First-principles data

PBEsol+D3 gives ordered Al0.2Ga0.8P0.2As0.8 in Cm a hole mass (harmonic mean over directions) of 0.140 m_e.
GGA-PBEsol predicts that Cd2ZnF6 in Immm (remark: doubtful) has a hole mass (harmonic mean over directions) of 3.436 m_e.
GGA-PBE predicts that scandium orthoniobate in P-4m2 has a hole mass (harmonic mean over directions) of 1.291 m_e.
GGA-PBE gives barium fluorotitanate in P2/m (remark: doubtful) a hole mass (harmonic mean over directions) of 0.865 m_e.
GGA-PBE predicts that Ga2GeSiO7 in Cm (remark: doubtful) has a hole mass (harmonic mean over directions) of 2.257 m_e.
GGA-PBE predicts that Pb7S4Se3 in R-3m (+1.5% uniaxial strain along [0001]) has a hole mass (harmonic mean over directions) of 0.145 m_e, an energy relative to the unstrained cell of 0.976 meV/atom and a uniaxial stress, positive in tension of 0.766 GPa.
GGA-PBE gives an isolated sheet of LaYGeI2 (-1.5% biaxial strain in its plane) (remark: doubtful: the gap is so narrow that the bands may be inverted) a hole mass (harmonic mean over directions) of 0.487 m_e.
r2SCAN+rVV10 gives Sr2BiTaO6 in Pmm2 (remark: doubtful) a hole mass (harmonic mean over directions) of 1.121 m_e.
GGA-PBEsol gives LuAgZnP2 in P3m1 a hole mass (harmonic mean over directions) of 0.162 m_e, a shear modulus (Hill average) of 45.51 GPa, a Young's modulus (Hill average) of 118.3 GPa, an elastic constant C11 of 175.2 GPa and an elastic constant C12 of 65.11 GPa.
GGA-PBE predicts that Sn2LaNbO6 in Fm-3m has a hole mass (harmonic mean over directions) of 0.456 m_e.
GGA-PBE gives BaCeO2F2 in R3m (+1% biaxial strain in the (10-10) plane) (remark: doubtful) a hole mass (harmonic mean over directions) of 8.890 m_e.
GGA-PBEsol predicts that KAuRe2O8 in I-4 has a hole mass (harmonic mean over directions) of 3.977 m_e.
GLLB-SC gives TiSnO4 in Pnc2 (-0.8% uniaxial strain along [010]) (remark: doubtful) a hole mass (harmonic mean over directions) of 2.092 m_e.
In experiments on unstrained HgTe (F-43m), the hole mass is 0.5 m_e. GGA-PBE gives HgTe in P3221 (+1% biaxial strain in the (0001) plane) a hole mass (harmonic mean over directions) of 0.708 m_e, an energy relative to the unstrained cell of 0.276 meV/atom and a mean in-plane stress, positive in tension of 0.135 GPa.
r2SCAN+rVV10 predicts that As4Sb2STe8 in C2/m (remark: doubtful: the gap is so narrow that the bands may be inverted) has a hole mass (harmonic mean over directions) of 0.238 m_e.
GGA-PBE predicts that ordered SrZr0.5Ti0.5O3 in I4/m (-1.5% biaxial strain in the (110) plane) (remark: doubtful) has a hole mass (harmonic mean over directions) of 1.984 m_e.